DFT results

Task: estimate the DFT (r2SCAN) result for SrBaZr2O6 (P4/mmm, #123).
Answer: theoretical bandgap 3.81 eV

Task: estimate the DFT-PBEsol result for BaZn2B2 (I4/mmm, #139).
Answer: theoretical bandgap 0.00 eV

Q: What does DFT (r2SCAN) give for HfZr2SiO8 (Pmmm, #47) (pressure: 7.5 GPa)?
A: The theoretical bandgap is 2.26 eV.

Task: estimate the vdW-DF-C09 result for Bi2Te3 (R-3m, #166).
Answer: theoretical bandgap 0.29 eV
When Bi2Te3 (R-3m) is measured, the band gap is 0.13 eV (tetradymite-type, 300 K).